* tetragonal TiAu2 (space group I4/mmm), ε = +2.4% along [100], all other strain components zero: r2SCAN average DOS within approximately ±0.2 eV of the Fermi level 0.474 states/eV per atom, mean Fermi velocity ⟨v_F⟩ 3.231 10⁵ m/s, spin polarisation near the Fermi level 42.31 %, largest local spin magnetic moment μ_spin 0.495 Bohr magnetons, E_strain 5.246 meV atom⁻¹, stress along the uniaxial loading direction (positive for tension) 3.930 GPa
* orthorhombic HfTaW4 (space group Cmmm): LDA average DOS within approximately ±0.2 eV of the Fermi level 0.594 states/eV per atom
* cubic Cd2Y (space group Fd-3m), using the Mg2Y cell parameters: HSE06 average DOS within approximately ±0.2 eV of the Fermi level 0.651 states/eV per atom
* orthorhombic Pb4GeSn3 (space group Cmm2), +3.6% strain applied along the [001] axis: LDA average DOS within approximately ±0.2 eV of the Fermi level 0.199 states/eV per atom, E_strain 4.186 meV atom⁻¹, stress along the uniaxial loading direction (positive for tension) 1.031 GPa
* hexagonal Zr4GaGeC2 (space group P-6m2): AM05 average DOS within approximately ±0.2 eV of the Fermi level 0.333 states/eV per atom
* cubic Mo4GeSn3 (space group P-43m): BLYP average DOS within approximately ±0.2 eV of the Fermi level 0.737 states/eV per atom, spin polarisation near the Fermi level 31.87 %, largest local spin magnetic moment μ_spin 1.458 Bohr magnetons
* cubic W2Rh (space group Fd-3m), using the Cr2Rh cell parameters: v2-sregTM average DOS within approximately ±0.2 eV of the Fermi level 0.506 states/eV per atom
* orthorhombic Ti2SeS (space group Imma): BEEF-vdW (remark: doubtful: it relaxed to a cell whose proportions differ from the given one's by over 8%) average DOS within approximately ±0.2 eV of the Fermi level 0.747 states/eV per atom
* hexagonal Hf3W3Ge2Si (space group P-62m): SCAN average DOS within approximately ±0.2 eV of the Fermi level 0.905 states/eV per atom
* tetragonal Ir2MnGa (space group P4/mmm), using the Ir2ZnGa cell parameters: r²SCAN+SOC average DOS within approximately ±0.2 eV of the Fermi level 0.548 states/eV per atom, largest local spin magnetic moment μ_spin 3.806 Bohr magnetons, largest single-atom μ_orb (magnitude) 0.044 Bohr magnetons
* tetragonal Ta2CrIr (space group P4/mmm): PBEsol average DOS within approximately ±0.2 eV of the Fermi level 0.688 states/eV per atom, mean Fermi velocity ⟨v_F⟩ 3.878 10⁵ m/s, G_H 66.49 GPa, isotropic Young's modulus in the Voigt–Reuss–Hill (VRH) scheme 184.0 GPa, elastic stiffness c11 301.2 GPa, elastic stiffness c12 234.8 GPa
* hexagonal Ta4TiN5 (space group P-6m2): PBEsol average DOS within approximately ±0.2 eV of the Fermi level 0.310 states/eV per atom, G_H 236.4 GPa, isotropic Young's modulus in the Voigt–Reuss–Hill (VRH) scheme 576.5 GPa, elastic stiffness c11 649.4 GPa, elastic stiffness c12 195.8 GPa, elastic stiffness c13 140.5 GPa
* cubic PtPd3 (space group Pm-3m), using the PtNi3 cell parameters: r2SCAN average DOS within approximately ±0.2 eV of the Fermi level 1.335 states/eV per atom, mean Fermi velocity ⟨v_F⟩ 3.808 10⁵ m/s
* BaCoNiAs2 (space group I-4m2): LAK average DOS within approximately ±0.2 eV of the Fermi level 0.545 states/eV per atom, spin polarisation near the Fermi level 22.13 %, largest local spin magnetic moment μ_spin 1.580 Bohr magnetons
* orthorhombic Nb2Pd (space group Fmmm), (100) biaxial strain, ε = +0.5%: OFR2 average DOS within approximately ±0.2 eV of the Fermi level 0.714 states/eV per atom, mean Fermi velocity ⟨v_F⟩ 5.077 10⁵ m/s, E_strain 0.351 meV atom⁻¹, half-trace of the in-plane stress tensor (compression negative) 0.824 GPa
* WTiRuNi (space group Pmmm): optPBE-vdW average DOS within approximately ±0.2 eV of the Fermi level 0.977 states/eV per atom, mean Fermi velocity ⟨v_F⟩ 4.018 10⁵ m/s
* rhombohedral MgLaAg2 (space group R-3m): SCAN+rVV10 average DOS within approximately ±0.2 eV of the Fermi level 0.722 states/eV per atom, mean Fermi velocity ⟨v_F⟩ 5.021 10⁵ m/s
* orthorhombic Ca2IrPtN2 (space group Pmmm): LDA average DOS within approximately ±0.2 eV of the Fermi level 0.296 states/eV per atom
* cubic WO2 (space group Fm-3m), (001) biaxial strain, ε = +0.5%: r2SCAN average DOS within approximately ±0.2 eV of the Fermi level 1.505 states/eV per atom, mean Fermi velocity ⟨v_F⟩ 1.895 10⁵ m/s, direction-averaged Drude plasma frequency 4.382 eV, bare in-plane plasma frequency ω_p,ab 4.294 eV, c-axis Drude plasma frequency 4.552 eV, orientationally averaged ρλ figure of merit 5.582 10⁻¹⁶ Ω m²
* orthorhombic PdSb2 (space group Pnnm): optB88-vdW average DOS within approximately ±0.2 eV of the Fermi level 0.429 states/eV per atom
* tetragonal CoNi2Ga3 (space group P4/mmm), at 4 GPa: r2SCAN average DOS within approximately ±0.2 eV of the Fermi level 0.469 states/eV per atom
* HfTiMoCu (space group P4mm), on the lattice of HfTiMoPd: r2SCAN average DOS within approximately ±0.2 eV of the Fermi level 0.905 states/eV per atom, mean Fermi velocity ⟨v_F⟩ 3.601 10⁵ m/s
* TiNiGe (space group P-62m), on the lattice of TiPdGe: LDA average DOS within approximately ±0.2 eV of the Fermi level 0.702 states/eV per atom
* L12 AuAg3 (space group Pm-3m): rev-vdW-DF2 (remark: doubtful) average DOS within approximately ±0.2 eV of the Fermi level 0.306 states/eV per atom, mean Fermi velocity ⟨v_F⟩ 10.79 10⁵ m/s
* tetragonal RhPd2In3 (space group P4/mmm): SG4 average DOS within approximately ±0.2 eV of the Fermi level 0.452 states/eV per atom
* orthorhombic Ti2GaAl3 (space group Cmmm): PBEsol average DOS within approximately ±0.2 eV of the Fermi level 0.431 states/eV per atom, G_H 82.81 GPa, isotropic Young's modulus in the Voigt–Reuss–Hill (VRH) scheme 200.4 GPa, direction-averaged Drude plasma frequency 3.567 eV, orientationally averaged ρλ figure of merit 17.52 10⁻¹⁶ Ω m², ν_VRH 0.210
* Ta2NbRu (space group Fm-3m): rMS-RPBEl average DOS within approximately ±0.2 eV of the Fermi level 0.638 states/eV per atom, mean Fermi velocity ⟨v_F⟩ 5.003 10⁵ m/s
* Hg2Pd3 (space group C2/m), on the lattice of Hg2Ag3: PBEsol average DOS within approximately ±0.2 eV of the Fermi level 0.470 states/eV per atom
* tetragonal NiB (space group I4_1/amd): TM average DOS within approximately ±0.2 eV of the Fermi level 0.562 states/eV per atom, energy relative to the Cmcm phase 16.10 meV atom⁻¹
* LiAg2Si (space group Fm-3m), on the lattice of LiCu2Si: r²SCAN+rVV10 average DOS within approximately ±0.2 eV of the Fermi level 0.183 states/eV per atom, mean Fermi velocity ⟨v_F⟩ 12.99 10⁵ m/s
* rhombohedral Zr2PdN (space group R-3m): PBEsol average DOS within approximately ±0.2 eV of the Fermi level 0.700 states/eV per atom, mean Fermi velocity ⟨v_F⟩ 3.145 10⁵ m/s, G_H 57.18 GPa, isotropic Young's modulus in the Voigt–Reuss–Hill (VRH) scheme 154.7 GPa, elastic stiffness c11 280.0 GPa, elastic stiffness c12 116.8 GPa
* cubic Mo2Rh (space group Fd-3m): r2SCAN average DOS within approximately ±0.2 eV of the Fermi level 0.598 states/eV per atom